Simulation summary

crystal; space group; case; functional; remark; volume change per Bi atom relative to the pure host [Å3]
AlN; P63mc; ordered alloy with Bi on 1 of 8 N sites, wurtzite structure, neutral Al8N7Bi cell of symmetry P3m1; DFT-r2SCAN; good to about 1 Å³; 29.2